Task: estimate the DFT (PBEsol) result for Pb3 Sn1 Te4 in Pm3̄m (remark: doubtful).
Answer: mean linear thermal expansion coefficient at 300 K 21.55 10⁻⁶/K and mean Grüneisen parameter at 300 K 2.409